crystal, space group, system, functional, remark, result
monoclinic hafnium oxide, "P2_1/c, No. 14", "ruthenium substitutional on hafnium, charge 0, spin 1, about C1 symmetry, nucleus: O with 1 Ru at 1.98 Å and 2 Hf at 2.12 to 2.17 Å, 1.98 Å from the atom with the most spin", r2SCAN on HSE06 geometries, in a test radical the isotropic part was over 25% off the all-electron value, isotropic ¹⁷O hyperfine constant A_iso -6.56 MHz; anisotropic part b of the ¹⁷O hyperfine interaction (A∥ = a_iso + 2b) -8.02 MHz
alpha-quartz silica, "P3_221, No. 154", "scandium substitutional on silicon, charge +1, spin 1, about C1 symmetry, nucleus: O with 1 Si at 1.66 Å, with the most spin", DD-PBE0 on HSE06 geometries, "a lower, rearranged state exists", isotropic ¹⁷O hyperfine constant A_iso -29.4 MHz; anisotropic part b of the ¹⁷O hyperfine interaction (A∥ = a_iso + 2b) -68.4 MHz; nuclear quadrupole coupling constant of ¹⁷O -15.7 MHz; Voronoi atomic spin population ρ 0.960 electrons